r²SCAN gives As5GaSb4 (space group Cm, #8) an E_f of -0.04 eV atom⁻¹.
mBEEF gives CsNaSe (space group P42/mmc, #131) an E_f of -0.99 eV atom⁻¹.
HSE predicts that AlAu2BaGa (space group I-4m2, #119) has an E_f of -0.58 eV atom⁻¹.
GGA-PBEsol predicts that CoCu2Se4Si (space group Fmm2, #42) has an E_f of -0.20 eV atom⁻¹.
rMS-RPBEl predicts that Fe2MnNZn (space group P4/mmm, #123) (remark: doubtful: it includes the strain energy of another functional's geometry) has an E_f of -0.08 eV atom⁻¹.
PET-MAD-S 1.6 (machine-learned potential) gives Cd2Hg2STe3 (space group P3m1) an E_f of -0.38 eV atom⁻¹.
HSE gives KNaLi2Be4P4 (space group C2/m) an E_f of -0.56 eV atom⁻¹.
r²SCAN+rVV10 predicts that Sn2MoS2Se4 (space group P-3m1) has an E_f of -0.47 eV atom⁻¹.